## ferroelectric orthorhombic ZrO<sub>2</sub>, Rh incorporated on the Zr sublattice
DFT-HSE06 results
remark: less sure for a partly filled d or f shell; the host's gap may be too narrow
transition level ε(-/2-) measured from the VBM: 3.57 eV
transition level ε(-/2-) measured down from the CBM: 1.96 eV
transition level ε(2-/3-) measured from the VBM: 4.00 eV
transition level ε(2-/3-) measured down from the CBM: 1.53 eV

## ScF3(100) at its fivefold site, reaction Sc* + 3 F* + 3 HCOOH(g) → Sc vacancy + Sc(HCOO)3(g) + 3 HF(g) at a top Sc atom (originally bonded to 5 F), 1.62 nm² cell
r2SCAN+rVV10 results
remark: this method missed its lab check on which materials etch; the vacancy's form may be peculiar to r2SCAN+rVV10
overall ΔE per removed atom: 5.03 eV

## isolated neutral Cl–Pb diatomic system, lowest electronic state found, classical scattering by the repulsive part of the potential, by centre-of-mass energy
scalar-relativistic MP2 results
remark: not checked against measurements
σ<sub>MT</sub>(E = 100 eV): 4.67 Å²
σ<sub>MT</sub>(E = 300 eV): 2.85 Å²
σ<sub>MT</sub>(E = 1000 eV): 1.53 Å²

## freestanding rutile-type GeO<sub>2</sub> (P42/mnm) nanosheet with (110) faces and a thickness of 4 cation layers, 2×1 cell, with 1 NH3 taken up on each face per 36 Å² cell
r2SCAN+rVV10 results
remark: not checked against measurements
average bond length d<sub>avg</sub> in cation layer 1 from the surface (mean of both sides of the slab): 1.886 angstrom
average bond length d<sub>avg</sub> in cation layer 2 from the surface (mean of both sides of the slab): 1.887 angstrom

## a-Ta<sub>2</sub>O<sub>5</sub> (4.7 OH/nm²), reaction O-H* + Si(nPr)(OMe)3 → O-Si(nPr)(OMe)2* + MeOH (Si(nPr)(OMe)3 = trimethoxy(propyl)silane), 1.27 nm² cell, gas at 10 Pa
transition-state theory on r2SCAN+rVV10 results
remark: this method missed its lab check on sticking probabilities; one patch of a glass that a learned potential made; other bonds change too; the saddle may be that of another motion; the slab has a lower form
log10 of the net rate per site in s⁻¹ at 150 °C, ignoring competing reactions: -0.2
log10 of the net rate per site in s⁻¹ at 250 °C, ignoring competing reactions: -0.4
log10 of the net rate per site in s⁻¹ at 350 °C, ignoring competing reactions: -1.1
log10 of the net rate per site in s⁻¹ at 450 °C, ignoring competing reactions: -1.5

## Rh in Fm-3m, #225, Cu dissolved
DFT-r2SCAN results
remark: this method missed its lab check on differences between solutes
equilibrium E<sub>a</sub> for diffusion via vacancies, from the ground-state site: 3.46 eV

## gaseous BMe2I, name: iododimethylborane
ωB97M-V//ωB97X-D3(BJ) results
change in cation energy upon geometry optimization from the neutral structure: -0.12 eV

## Li2BaSi in Pmmn, r2SCAN structure, axes a < c < b
r2SCAN + Boltzmann transport with a constant mean free path results
remark: this method missed its lab check; its Fermi surface is small, so slight doping could change this greatly; the mean Hall coefficient's sign depends on the scattering that is assumed; the bands' parts of the mean Hall coefficient nearly cancel, so unequal scattering could change even its sign; so anisotropic that a polycrystal's value can lie far from the mean
low-field Hall coefficient R<sub>0</sub> for H ∥ a at T = 295 K: -114 ×10⁻¹⁰ m³/C
ordinary Hall coefficient R<sub>0</sub> at 295 K in a weak field parallel to b (negative for electron-like carriers): -131 ×10⁻¹⁰ m³/C
ordinary Hall coefficient R<sub>0</sub> in the low-field limit (T = 295 K, H ∥ c, negative for electrons): 276 ×10⁻¹⁰ m³/C
ordinary ⟨R<sub>H</sub>⟩ (295 K, B → 0, orientation average): 10.5 ×10⁻¹⁰ m³/C

## an In dangling bond (backed by two As and one O) near the interface of HfO2 on In-terminated InAs(001), 0.3 Å into the InAs from interface 1, the upper cation-terminated (001) face of InAs against HfO2, total charge 0, reaction: In-H → bare In + H in a nearby bond
RPBE results
remark: one path at one site in one model; the bonds that change differ from those named; not checked against measurements
activation energy of the forward reaction: 1.13 eV
reverse barrier: 0.23 eV
reaction energy (negative = exothermic): 0.91 eV

## TiC in Fm-3m, Ag migration by the vacancy mechanism, on Ti's site, paired with a vacancy of Ti, rich limits set by the pure elements or spontaneous vacancies, ignoring other compounds
DFT-r2SCAN results
remark: this method missed its lab check; a lower path may be missing; diffusion in real samples may be far faster
activation energy for diffusion including vacancy formation in the titanium-rich limit: 8.86 eV
activation energy for diffusion including vacancy formation in the carbon-rich limit: 8.06 eV

## single Ni atom adsorbed on clean NiAl(110)
r2SCAN+rVV10 results
remark: this method missed its lab check on metal adatoms
energy of adsorption from the free atom (negative for stable adsorption): -3.645 eV

## Ti(CH3CH(CH3)O)3(CH3C(CH3)O) adsorbed on Al-terminated Al3Ti(110)
rev-vdW-DF2 results
shortest titanium-titanium bond from adsorbate to surface: 2.77 angstrom
shortest Ti–Al bond length between adsorbate and surface: 2.81 angstrom
shortest O–Al bond length between adsorbate and surface: 1.88 angstrom
shortest C–Al bond length between adsorbate and surface: 2.12 angstrom
d<sub>max</sub>(C-C) within the adsorbate: 1.52 angstrom
longest Ti–O bond in the adsorbed species: 2.07 angstrom

## wurtzite AlN alloyed with Mg and Ta at 25% and 12.5% of the cation sites, respectively, (0001) film at +3% biaxial strain, one quasi-random Al30Mg12Ta6N48 cell, single domain
DFT-PBEsol results
remark: the same calculation in r2SCAN+rVV10 missed its lab check; functionals disagree widely
effective piezoelectric coefficient d<sub>33</sub>,f of a clamped film along the film normal: 37.02 pm/V

## substitutional N at the O site in a-InGaZnO with In:Ga:Zn = 1:3:2, at an O site originally bonded to Ga at 1.89 Å, Zn at 1.99 Å, Zn at 1.99 Å, Zn at 2.00 Å
DFT-r2SCAN results
remark: a learned potential made the glass; not checked against measurements, and a related check on crystals missed; a single hole may be bound too weakly; one site in one model
transition level ε(+/0) measured down from the CBM: 0.67 eV
transition level ε(0/-) measured down from the CBM: 0.80 eV
transition level ε(+/0) measured from the VBM: 0.92 eV
transition level ε(0/-) measured from the VBM: 0.79 eV

## interstitially incorporated H<sub>2</sub> molecule in amorphous indium-zinc oxide (In:Zn molar ratio of 5:1), mean over sites beside voids
DFT-HSE06 results
remark: a learned potential made the glass; not checked against measurements
minimum activation energy for one-step splitting of H<sub>2</sub> into one metal-bonded H and one OH group at charge 0: 0.71 eV
lowest single-jump migration energy E<sub>m</sub> of H<sub>2</sub> (charge 0): 0.86 eV

## reduced-density amorphous InGaZnO<sub>4</sub> (ρ = 5.53 g cm⁻³), In atom (neighbours O at 2.07, 2.07, 2.11, 2.28, 2.39 and 2.48 Å; nearest metal Zn at 3.10 Å), defect-free, quenched sample 8
HSE06 ΔSCF on r2SCAN geometries results
remark: not checked against measurements; a learned potential made the glass
ΔE<sub>B</sub>(In 3d) with respect to the pristine-film In average: -0.19 eV